Computed values

clean Mo(110) surface, surface Mo atom (bonded to 10 Mo, and to 2 C of the adsorbate; 0.2 Å above the adsorbate-free surface's top heavy atom; one of 2 alike) beside intact adsorbed tricarbonyl(1,3-cyclohexadiene)ruthenium, adsorbed at an areal density of 0.89/nm² | r²SCAN on r²SCAN+rVV10 geometries | Bader charge on Mo in the ground state: 0.47 e | Bader atomic charge q(Mo) in the core-hole final state, hole charge counted: 0.01 e